Simulation summary

At the HISS+SOC level, the (110) BaTiV2O8 surface in C2/m (14.1 Å thick film) shows an electron affinity of 3.34 eV.
According to hybrid DFT (HSE06), the (001) SnS surface in P4/nmm (17.2 Å thick film) has an electron affinity of 3.28 eV. In the lab, SnS (Pnma) shows an electron affinity of 3.65 eV (single crystal, 300 K, XPS and IPES).
At the WC level, the (110) surface of chalcopyrite GaAlAs2 in I-42d (18.0 Å film) shows an electron affinity of 4.25 eV.
According to DFT (r2SCAN), the (110) BeTlCl3 surface in C2/m (6.8 Å thick film) has an electron affinity of 2.23 eV.